Simulation summary

## BaLaO (P4/nmm), (0 0 1) surface
r²SCAN+rVV10 results
surface energy γ: 0.5 J/m2